1. Nd3TaO7 (C2221, No. 20): r2SCAN elastic constant (C11) 162 GPa, elastic constant (C12) 82.5 GPa, elastic constant (C13) 99.1 GPa, elastic constant (C22) 262 GPa, elastic constant (C23) 116 GPa, elastic constant (C33) 299 GPa
2. Lu2Ti2O7 (P21, No. 4): r2SCAN elastic constant (C11) 344 GPa, elastic constant (C12) 137 GPa, elastic constant (C13) 122 GPa, elastic constant (C22) 324 GPa, elastic constant (C23) 109 GPa, elastic constant (C33) 261 GPa
3. GdPtSb (F-43m): r2SCAN and HSE06 elastic constant (C11) 173 GPa, elastic constant (C12) 70.5 GPa, elastic constant (C44) 46.8 GPa
4. Ca3Gd4O9 (R3, No. 146): r2SCAN and HSE06 elastic constant (C11) 189 GPa, elastic constant (C12) 101 GPa, elastic constant (C13) 63.5 GPa, elastic constant (C33) 228 GPa, elastic constant (C44) 31.1 GPa, elastic constant (C14) 7.6 GPa